{"formula": "In-Ga-Zn oxide (amorphous, 1:3:6 metal atomic ratio)", "case": "O atom (bonded to 1 In and 3 Zn; 3.35 Å from the defect) at an O vacancy holding two H (charge 0; as two H on metals; the missing O was bonded to 1 Ga and 3 Zn; nearest metals Ga at 1.6 Å, Zn at 2.1 Å, Zn at 2.2 Å, Zn at 2.7 Å and Zn at 3.4 Å)", "xc": "r²SCAN", "remark": "such values missed their lab check; a learned potential made the glass", "¹⁷O NMR quadrupolar coupling parameter C_Q [MHz]": -1.16, "η (EFG)": 0.32}
{"formula": "a-InGaZnO4 (cooling rate 270 K/ps)", "case": "O atom (neighbours Ga at 1.85 Å (which has 2 O), Ga at 1.92 Å (5 O), In at 2.16 Å (6 O); 2.54 Å from the defect) at an O vacancy with one H 2.7 Å away (charge -1; as H on metal; the missing O was bonded to 1 In, 1 Ga and 1 Zn; the metals nearest to the vacant site are In at 1.3 Å, Ga at 1.6 Å, Zn at 2.7 Å, In at 3.1 Å and Ga at 3.4 Å)", "xc": "r²SCAN", "remark": "not checked against measurements; a learned potential made the glass; metals trap two of the electrons, and in HSE06 such forms are almost never as stable as charge +1; without the cell's charged background, about 0.2 eV higher per unit of positive charge; with the core hole its sign may differ", "initial-state O 1s core-level shift (CLS) from the mean O binding energy in the defect-free film [eV]": 0.03, "initial-state contribution to the O 1s binding energy shift, referenced to the same atom with no defect present [eV]": 0.48}
{"formula": "bilayer of GaSe-type Ga2SeTe (Se-Ga-Ga-Te from the bottom) on ZrSe2 in AbC CaaC stacking", "case": "bottom-up stacking notation, uppercase anions, strained into a commensurate 1×1 cell", "xc": "optB86b-vdW", "remark": "not checked against measurements; rough, as the gap is nearly or fully closed; sensitive to the choice of valence shells", "energy relative to AbC AbbA stacking [meV per unit cell]": 88.64, "perpendicular distance between facing atomic planes of neighbouring layers [Å]": 3.717}
{"formula": "monoclinic HfO2(001)/amorphous SiO2 stack", "case": "Si atom (bonded to 3 O at 1.70 to 1.91 Å; 0.0 Å from the defect's centre; 1.4 Å into the amorphous SiO2 from the interface) at a regular Si atom (as a self-trapping site) (charge -2; 1.4 Å into the amorphous SiO2 from the interface) in a stack", "xc": "HSE06", "remark": "one small model of the interface; atoms move off their sites", "ground-state IAO charge of Si [e]": 0.83}
{"formula": "surface step SiH4* + Cl* → SiH3* + HCl* on the Si-terminated CoSi2(111) surface carrying 9.9 preadsorbed Cl per nm²", "case": "1.12 nm² surface supercell", "xc": "rev-vdW-DF2", "remark": "the layer has a lower arrangement that the search missed; the barrier may be too high, as the path starts above the reactants' lowest state; the surface itself rearranges; the layer rearranges into a higher form than its reference, and a lower one may exist; may include a further rebuilding of the surface", "breaking Si-H bond distance at the TS [Å]": 1.87, "length of the forming H-Cl bond in the transition state [Å]": 1.53, "magnitude of the imaginary frequency at the transition state in the rigid-slab approximation [1/cm]": 602, "net adsorbate charge at the transition state from Bader analysis [e]": -0.14, "E_ZPE(TS) − E_ZPE(IS) [eV]": -0.06}
{"formula": "additional niobium atom in the amorphous Ta50Si20N30 matrix", "case": "largest-void insertion with ionic relaxation, mean of the per-site values", "xc": "r²SCAN", "remark": "a learned potential made the glass", "Q_B(Nb), relaxed site [e]": 1.09, "Bader volume of Nb at its equilibrium site [Å3]": 13.6, "magnetic moment on Nb at its relaxed site [μ_B]": 0, "d_NN of Nb at its relaxed site [Å]": 2.12}
{"formula": "gaseous Ge(OH)(hfac)", "case": "name: (hexafluoroacetylacetonato)(hydroxo)germanium", "xc": "binary-encounter-Bethe (BEB) theory on Hartree-Fock orbitals with an ωB97M-V threshold", "remark": "this method missed its lab check", "peak electron-impact TICS [Å²]": 19.1}
{"formula": "thermal ALD of NiAl on Al-terminated NiAl(100) from Ni(Me-amd)2, then AlCl3, then H2", "case": "doses: 10 Pa for 2 s then 100 Pa for 10 s then 100 Pa for 10 s, with 5 s purges, Me-amd: N,N'-dimethylacetamidinate", "xc": "a mean-field microkinetic model on rev-vdW-DF2 (worse than guessing on published processes)", "remark": "this model missed its lab check; growth from the precursor alone may be false; the precursor already loosens a ligand as it lands; the model has no sink for the precursor's carbon, so any that stays limits growth; by-products leave only because the model's crowding weakens their binding; unlimited, CVD-like growth from an endless supply of gas, off the film's composition, with solid C favoured; not yet steady", "net Al growth per cycle at 200 °C [atoms/nm²]": 0.21, "net Ni growth per cycle at 200 °C [atoms/nm²]": 23}
{"formula": "gas-phase formation of Ta(CH3)(NH2)2Cl2 and CH4 from Ta(CH3)2(NH2)Cl2 and NH3 by protonolysis", "xc": "ωB97X-D3(BJ)", "activation entropy at 298 K and 1 bar relative to the separated reactants on the singlet surface [J/(mol K)]": -168.0, "vibrational zero-point component of Δ‡H on the singlet PES referenced to the separated reactants [kJ/mol]": 2.4}
{"formula": "gas-phase ion-pair formation e⁻ + SiCl2(NEt2) → SiCl2⁻ + NEt2⁺ (rearranged) + e⁻", "xc": "CCSD(T)//ωB97X-D3(BJ)", "remark": "not checked against measurements", "0 K thermochemical threshold energy [eV]": 6.24}
{"formula": "θ-aluminum oxide", "sg": "C2/m", "case": "Hf at the Al position next to N at the O position (Hf_{Al}–N_{O}), charge -1, spin 1/2, on the Al site with 6 O at a mean 1.93 Å and the O site with 4 Al at a mean 1.93 Å, about Cs symmetry, nucleus: Al with 6 O at 1.80 to 1.97 Å, 3.06 Å from the atom with the most spin, mean of 2 alike", "xc": "HSE06", "remark": "the isotropic part lacks core polarization", "aluminum-27 A-tensor principal value closest to zero [MHz]": 59.9, "aluminum-27 A-tensor principal value ranked second by magnitude [MHz]": 60.2, "largest-magnitude principal component of A(²⁷Al) [MHz]": 65.3}
{"formula": "hydroxylated monoclinic HfO2(001), with 7.6 bridging OH per nm²", "case": "recoil ejection of O from the surface, kick along the outward normal to the O atom, which has 2 O-Hf bonds to the surface and lies 0.78 Å below the highest atom, 1.06 nm² cell at 0 K", "xc": "r²SCAN", "remark": "not checked against measurements", "vertical dissociation energy for removing a neutral oxygen atom at fixed geometry [eV]": 9.71}
{"formula": "shorted capacitor of wurtzite Al0.67Sc0.33N (0001) on Pt(111) and under W(110)", "case": "8 cation planes thick, ordered alloy with zigzag chains of the rarer cation, fcc Pt and bcc W strained to fit the film, abrupt single-domain model, polarized away from the top interface, at the interface that the polarization points away from", "xc": "r²SCAN+rVV10", "remark": "not checked against measurements; an electrode reconstructed", "density of atomic contacts across the interface between film-side N and electrode-side W [per nm²]": 18.1, "minimum N(film)–W(electrode) interatomic distance d_min [Å]": 2.05, "average N(film)–W(electrode) contact distance [Å]": 2.30, "density of atomic contacts across the interface between film-side Al and electrode-side W [per nm²]": 18.1, "minimum Al(film)–W(electrode) interatomic distance d_min [Å]": 2.68, "average Al(film)–W(electrode) contact distance [Å]": 3.05}
{"formula": "Al(CH3)2Cl2* + ZrCl3* → Zr(CH3)Cl3* + Al(CH3)Cl2* over Al-terminated ZrAl3(110) in the D0_23 structure", "xc": "r²SCAN+rVV10//rev-vdW-DF2", "remark": "this method puts whole depositions too far uphill", "Δ_rE for separately adsorbed species [eV]": -1.07}
{"formula": "amorphous In2O3", "case": "O atom (bonded to 4 In at 2.10 to 2.33 Å) (the lower in coupling of 2 such), defect-free, quenched sample 5", "xc": "HSE06 on r²SCAN geometries", "remark": "such values missed their lab check; a learned potential made the glass", "¹⁷O NMR quadrupolar coupling parameter C_Q [MHz]": -3.54}
{"formula": "(V_O + H) complex near the SiO2/4H-SiC interface, polar faces", "case": "d = 5.0 Å into a-SiO2 from interface 1, 4H-SiC(0001) Si face / a-SiO2", "xc": "HISS", "remark": "one site in one model; the same calculation in HSE06 missed its lab check", "+1/0 trap level above the valence band edge of 4H-SiC [eV]": 1.95}
{"formula": "SiOCN glass (H atomic fraction 11%, model stoichiometry Si40O40N18C10H14)", "case": "reaction Si-N + HBr → Si-Br + H-N of one molecule with one Si-N bond, one site chosen for a low TS energy: bond length 1.69 Å, Si under attack bound to 2 O and 2 N, departing N bound to 1 H and 2 Si at 117° and 135° from the bond", "xc": "PBE0-D3(BJ) on r²SCAN+rVV10 geometries", "remark": "barely checked against measurements; the glass is a bond-switching model; probably about 0.2 eV too low, to judge by coupled cluster on molecules; the highest of 2 saddles; the attacked bond doesn't fully break", "TS energy (relative to the isolated molecule and bare glass) [eV]": -0.02, "transition-state energy above the molecule's lowest state beside the bond [eV]": 0.50}
{"formula": "H interstitial in amorphous In-Ga-Zn-O (In:Ga:Zn = 1:2:1)", "case": "E_F at CBM, ½H2 as reference state, 171-atom structure no. 6", "xc": "DD-PBE0", "remark": "a learned potential made the glass; not checked against measurements", "formation energy E^f[X^q] of the lowest-energy site, q = +1 [eV]": -0.40, "defect formation energy at the lowest-energy site (q = -1, only the hydride counted for q = -1) [eV]": 0.24}
{"formula": "tungsten disilicide", "sg": "I4/mmm", "case": "K at the Si position (K_{Si})", "xc": "PBEsol on r²SCAN geometries", "remark": "not checked against measurements; may not be converged with the cell's size", "solution energy of K relative to bulk K and bulk Si [eV]": 6.95}
{"formula": "the reaction CH3CH2CH2CH3* → CH3CH2CH2CH2* + H* on Si/Ti-terminated C54-TiSi2(131) (axes a < b < c)", "xc": "harmonic transition-state theory on r²SCAN+rVV10//rev-vdW-DF2", "remark": "the same calculation in rev-vdW-DF2 missed its lab check on barriers; the barrier may be too low, as DFT didn't follow the whole path", "200 °C forward rate constant, log10(k/s⁻¹)": 4.8, "300 °C forward rate constant, log10(k/s⁻¹)": 6.2, "400 °C forward rate constant, log10(k/s⁻¹)": 7.1, "log10 of the reverse rate constant in s⁻¹ at 300 °C, per site at unit coverages": 7.8, "log₁₀ of the surface reaction probability per collision from the gas phase at 300 °C": -3.5}
{"formula": "layered hexagonal (held flat) Al0.67Sc0.33N with C on 2.08% of the anion sites and O on 2.08% of the anion sites", "case": "stress-free, one quasi-random Al32Sc16CN46O cell", "xc": "r²SCAN+rVV10", "V per cation [Å3]": 21.87, "ratio of lattice constants c/a": 1.256}
{"formula": "molybdenite (molybdenum disulphide)", "sg": "P6_3/mmc", "case": "N at the S position next to Ti at the Mo position (N_{S}–Ti_{Mo}), 2H polytype, at the measured lattice, charge -1, Cs symmetry, local vibrational mode: the 2nd highest of 5, mainly a stretch of Ti-N", "xc": "PBEsol", "wave number within the harmonic approximation [1/cm]": 569}
{"formula": "HZO", "sg": "Pc", "case": "Au at the Hf position (Au_{Hf}), total magnetization (μB): 0 for q = -1, 1 for q = -2", "xc": "DD-r²SCAN + one-dimensional multiphonon theory with HSE06 coupling", "remark": "the host also self-traps holes; other routes probably dominate; depends on where the coupling is taken; such values missed their lab check badly, and real capture can be far faster", "direct non-radiative multiphonon capture cross-section for holes at 300 K, defect initially in charge state -2 [cm²]": 2.3e-22}
{"formula": "SiH2Cl2* → SiH2Cl* + Cl* on F-precovered, Si-terminated TaSi2(10-12) (15.7 F/nm²)", "case": "1.53 nm² surface supercell", "xc": "optB88-vdW//rev-vdW-DF2", "remark": "the same calculation in rev-vdW-DF2 missed its lab check on clean surfaces' barriers; the surface itself rearranges; the layer rearranges into a lower form than its reference; it may split as it lands; the layer has a lower arrangement that the search missed; counts from the reactant's rearranged layer; the top may be too high, as its layer is in a higher form than the reactant's; the search may have missed a lower arrangement of the layer; may include a further rebuilding of the surface", "forward activation barrier from the adsorbed reactant [eV]": 3.11}
{"formula": "bare Mo(110) surface", "case": "Cl atom (bonded to W, and to 3 Mo of the surface; one of 2 alike) of intact adsorbed WOCl4, 0.89 nm⁻² coverage", "xc": "PBEsol ΔSCF on r²SCAN+rVV10 geometries", "remark": "not checked against measurements; partly dissociated, with a bond stretched by over 18%; at best metastable, as a reacted form is lower", "Cl 2p3/2 binding energy shift relative to Cl bonded to W in gas-phase WOCl4 (work function of the adsorbate-free surface added) [eV]": -1.75}
{"formula": "amorphous GaZnO_x (Ga/Zn = 2/1)", "case": "O atom (bonded to 2 Ga and 1 Zn at 1.83 to 2.00 Å), pristine structure from quench run 5", "xc": "r²SCAN", "remark": "such values missed their lab check; a learned potential made the glass", "¹⁷O NMR quadrupolar coupling parameter C_Q [MHz]": 5.14, "η (EFG)": 0.69}
{"formula": "cubic ZnO (100) slab model (rock salt, Fm-3m, 8 cation layers, no substrate)", "case": "double-sided adsorption, 4 H2O per side per (2×2) cell of 36 Å²", "xc": "r²SCAN+rVV10", "remark": "not checked against measurements", "avg. bond length (cation layer no. 1 from the surface, top/bottom avg.) [Å]": 2.098, "avg. bond length (cation layer no. 2 from the surface, top/bottom avg.) [Å]": 2.112, "avg. bond length (cation layer no. 3 from the surface, top/bottom avg.) [Å]": 2.133, "avg. bond length (cation layer no. 4 from the surface, top/bottom avg.) [Å]": 2.128}
{"formula": "amorphous GaZnO_x (Ga/Zn = 1/2)", "case": "O atom (bonded to 2 Ga and 1 Zn; 2.82 Å from the defect) at interstitial H (charge -1; as H on metal; nearest metals Zn at 1.7 Å, Ga at 1.7 Å, Ga at 2.7 Å, Zn at 2.8 Å and Zn at 3.1 Å)", "xc": "HSE06 on r²SCAN geometries", "remark": "such values missed their lab check; a learned potential made the glass; usually not the lowest form at this charge", "¹⁷O NMR quadrupolar coupling parameter C_Q [MHz]": 3.32}
{"formula": "dissociation of adsorbed Al(N(CH3)2)2Cl into adsorbed Al(N(CH3)2)2 and adsorbed Cl on Al/Cu-terminated η2-CuAl(001), indexed with b < c < a", "xc": "harmonic transition-state theory on rev-vdW-DF2", "remark": "this method missed its lab check on barriers", "200 °C forward rate constant, log10(k/s⁻¹)": 3.2, "300 °C forward rate constant, log10(k/s⁻¹)": 4.9, "400 °C forward rate constant, log10(k/s⁻¹)": 6.1, "log10 of the reverse rate constant in s⁻¹ at 300 °C, per site at unit coverages": 5.7, "log₁₀ of the surface reaction probability per collision from the gas phase at 300 °C": 0.0}
{"formula": "hexagonal La2O3", "sg": "P-3m1", "case": "Hf on La's site next to Sr on La's site, in its lowest form at each charge", "xc": "HSE06", "remark": "the supercell may bias an open shell's anisotropy; unreliable, as a carrier is only weakly bound; depends on the cell's size; not checked against measurements", "Fermi level above E_V at which the stable charge state changes between -1 and -2, for a hydrostatic volume change of -1.5% [eV]": 5.031, "Fermi level above E_V at which the stable charge state changes between -1 and -2, for a hydrostatic volume change of +1.5% [eV]": 4.948, "defect level E(-1/-2) − E_v, (001) biaxial strain of -2% [eV]": 5.098, "defect level E(-1/-2) − E_v, (001) biaxial strain of +2% [eV]": 4.755, "(-1/-2) charge transition level above the VBM at -1% strain under uniaxial stress along [100], most favorable defect orientation [eV]": 4.969, "(-1/-2) charge transition level above the VBM at +1% strain under uniaxial stress along [100], most favorable defect orientation [eV]": 4.964}
{"formula": "the reaction Ni(CH2CHCH2)2* → Ni(CH2CHCH2)(CH2CHCH)* + H* on Si-terminated NiSi2(111) precovered with 2.6 N(CH3)2 per nm²", "case": "1.15 nm² cell", "xc": "harmonic transition-state theory on RPBE//rev-vdW-DF2", "remark": "may be too fast, as any rise to the separated fragments isn't counted; the reactant is unbound in this method, so this means little", "200 °C forward rate constant, log10(k/s⁻¹)": 0.8, "300 °C forward rate constant, log10(k/s⁻¹)": 2.9, "400 °C forward rate constant, log10(k/s⁻¹)": 4.4}
{"formula": "organosilicate glass (SiCOH) with one methyl group to each Si (modelled as Si22C22O33H66)", "case": "reaction Si-O + H2S → Si-SH + H-O of one molecule with one Si-O bond, at one 1.63 Å bond picked for a low transition state, with the attacked Si bonded to 3 O and 1 C, and the leaving O to 2 Si at an angle of 132° to the bond", "xc": "transition-state theory on r²SCAN+rVV10", "remark": "not checked against measurements; the glass is a bond-switching model; rough, as the saddle's unstable mode wasn't resolved; no tunnelling or back reaction", "log10 of the pre-exponential factor in s⁻¹ at 25 °C, including the zero-point contribution": 10.9, "log10 of the reaction rate constant k in s⁻¹ at 400 °C, starting from the molecular precursor state beside the bond": -2.0, "decadic logarithm of the rate in s⁻¹, normalised per bond, with the dissolved molecules in equilibrium with 1 bar of gas at 400 °C": -6.4, "log10 of the pre-exponential factor in s⁻¹ at 400 °C, including the zero-point contribution": 11.3, "log10 of the reaction rate constant k in s⁻¹ at 900 °C, starting from the molecular precursor state beside the bond": 3.8, "decadic logarithm of the rate in s⁻¹, normalised per bond, with the dissolved molecules in equilibrium with 1 bar of gas at 900 °C": -1.5}